Compound & Space group & System & observed & Method & Remark & Result \\
\hline
BaCaSn2O6 & No. 123 & - & - & MACE-MPA-0 (machine-learned potential) & without LO-TO splitting & top zone-centre optical mode 746 cm-1 \\
YLuAl2O6 & P-3m1 & +1.6% biaxial strain in the (0001) plane & - & HSE06@PBE & - & calculated direct band gap 5.567 eV \\
Fe3CoNi & No. 42 & -2.4% biaxial strain in the (100) plane & - & DFT-PBEsol & - & electron spin polarization in an energy window around E_F -40.31 %; maximum atom-resolved spin moment 2.530 Bohr magnetons; total energy per atom referenced to zero strain 4.303 meV/atom; mean in-plane normal stress in the tension-positive convention -2.224 GPa \\
cubic LN & - & - & LiNbO3 (trigonal, R3c): band gap 4.2 eV (single crystal) & HSE06@PBE & - & calculated electronic band gap 3.57 eV \\
LaGd3O6 & No. 156 & - & - & DFT-PBE & doubtful & harmonic mean of the directional hole effective masses 1.383 m_e \\
In2LiGe & No. 216 & - & - & DFT-PBEsol & - & mean atomic volume 21.5 A^3/atom \\
ferroelectric lithium tantalate & No. 161 & +2.4% biaxial strain in the (0001) plane & - & DFT-PBE & without LO-TO splitting & top zone-centre optical mode 878 cm-1 \\
normal spinel magnesium orthotitanate & - & - & formation enthalpy -2165 kJ/mol (298 K) & DFT-r2SCAN & doubtful: it includes the strain energy of another functional's geometry & ΔE_f -3.22 eV per atom \\
Ga7As6Sb & I-4m2 & +0.8% biaxial strain in the (001) plane & - & PET-OMat-S (machine-learned potential) & - & total energy per atom referenced to zero strain 0.916 meV/atom; mean in-plane normal stress in the tension-positive convention 0.735 GPa \\
cubic perovskite lanthanum aluminum oxide & - & -2% uniaxial strain along [110] & unstrained LaAlO3 (perovskite): band gap 5.6 eV (d-state bandgap) & DFT-PBEsol & - & calculated electronic band gap 3.23 eV \\
Si2CGe & No. 31 & -2.25% biaxial strain in the (001) plane, other dimensions held & - & DFT-PBE & - & calculated electronic band gap 0.00 eV \\
TiAlRu2 & No. 123 & - & - & DFT-r2SCAN & - & electronic density of states near the Fermi level (within about 0.2 eV) 0.579 states/eV per atom; average Fermi velocity 4.048 10⁵ m/s \\
MoW3S8 & Imm2 & - & - & PBE+D3(BJ) & doubtful & effective mass of electrons 0.55 m_e \\
HgZn5S5Te & No. 156 & - & - & DFT-PBE & - & lattice parameter along the a axis 3.959 Å; c 19.92 Å; crystallographic density D_x 5.008 g cm⁻³; ⟨d_NN⟩ 2.408 Å \\
CdZn3S3Se & No. 160 & +3% biaxial strain in the (0001) plane & - & HSE06@PBE & - & calculated electronic band gap 2.22 eV \\
BeCd2HgSe4 & No. 6 & - & - & DFT-PBE & without LO-TO splitting & top zone-centre optical mode 461 cm-1 \\
In3Ga2AlN6 & No. 8 & - & - & r2SCAN+D3(BJ) & - & harmonic mean of the directional hole effective masses 0.369 m_e \\
hcp Zn & P63/mmc & at 4 GPa & - & SCAN & - & electronic density of states near the Fermi level (within about 0.2 eV) 0.162 states/eV per atom; average Fermi velocity 15.14 10⁵ m/s \\
Hf4Zr3C3N4 & No. 107 & +2% uniaxial strain along [100], other dimensions held & - & DFT-PBE & - & electronic density of states near the Fermi level (within about 0.4 eV) 0.244 states/eV per atom; total energy per atom referenced to zero strain 6.796 meV/atom; σ (uniaxial, tension positive) 9.042 GPa \\
TiCo2Al & No. 123 & +2% biaxial strain in the (001) plane, other dimensions held & - & DFT-PBE & - & calculated electronic band gap 0.00 eV \\
ZrSSe & P3m1 & - & - & PBE+D3(BJ) & - & calculated direct band gap 1.208 eV \\
TiMoCo6 & P4/mmm & - & - & DFT-r2SCAN & - & electronic density of states near the Fermi level (within about 0.2 eV) 0.692 states/eV per atom \\
Ba3ZrSn2O9 & No. 65 & -2.25% biaxial strain in the (001) plane & - & SevenNet-0 (machine-learned potential) & - & mean atomic volume 14.5 A^3/atom \\
Al4SbPS3 & No. 187 & at 8 GPa & - & r2SCAN+D4 & - & mean atomic volume 18.8 A^3/atom \\